r2SCAN predicts that Li6Si2O7 (space group P-421m) (remark: signs depend on the cell's orientation) has a lattice-mediated part of the Pockels coefficient r41 of -0.16 pm/V and a lattice-mediated part of the Pockels coefficient r63 of -0.13 pm/V. HSE06 + SOC gives holes in InAs3O9 (space group Cc) a Seebeck coefficient S at T = 300 K and doping concentration 1e+18 cm⁻³ of 650 μV K⁻¹, a Seebeck coefficient S at T = 300 K and doping concentration 1e+19 cm⁻³ of 452 μV K⁻¹, a Seebeck coefficient S at T = 300 K and doping concentration 1e+20 cm⁻³ of 260 μV K⁻¹ and a Seebeck coefficient S at T = 300 K and doping concentration 1e+21 cm⁻³ of 94 μV K⁻¹.